Calculated properties

## ordered Ba0.25Ca0.75O [C2/m]
MACE-MPA-0 (machine-learned potential) results
bulk modulus: 82 GPa

## Sc2BiAlO6 [R3]
MACE-MPA-0+D3(BJ) (machine-learned potential) results
elastic tensor component C44: 76.58 GPa
Poisson's ratio (Voigt–Reuss–Hill average): 0.287
polycrystalline longitudinal elastic wave velocity v_l: 6.477 km s⁻¹
v_t (polycrystal): 3.539 km s⁻¹
Debye temperature (elastic): 518.7 K